According to PBEsol, neutral v_Mg in Cd3 Mg1 Te4 in #121 (vs. pure elements, 40 atoms/cell) (remark: doubtful) has a formation energy of 3.4 eV.
According to optB88-vdW, Cd_Al in Al1 C2 Nb4 in #63 (site fraction 1/4) (remark: doubtful: it includes the strain energy of another functional's geometry) has a substitution energy of 1.6 eV.
According to PBEsol, a (11-20)-oriented C1 Sc1 Te1 Y1 surface in #186 (t_film = 5.5 Å) has a computed smallest direct gap of 0.350 eV.
At the HISS+SOC level, a (010)-oriented Cl1 Lu1 Mo1 O4 surface in #2 (t_film = 11.9 Å) shows an ionization energy of 9.5 eV.
At the r²SCAN0 level, Ge1 Hf1 Mg2 O6 in #146 (remark: doubtful: it includes the strain energy of another functional's geometry) shows an energy of mixing from MgGeO3 and MgHfO3 in the R-3 structure of 31.37 meV/atom.
At the PBEsol level, neutral v_Sb in Sb1 Sc5 Si2 in #69 (vs. pure elements, 32 atoms/cell) shows a formation energy of 4.3 eV.
According to HISS, Ni3 Pt4 V1 in #139 has a density of states within about 0.4 eV of the Fermi level of 0.241 states/eV per atom, a spin polarisation near the Fermi level of -16.66 % and a largest spin moment on one atom of 1.438 μB.
At the OFR2 level, Na_Ni in B1 Ni2 in #140 (site fraction 1/16) shows a density of states within about 0.4 eV of the Fermi level of 0.607 states/eV per atom.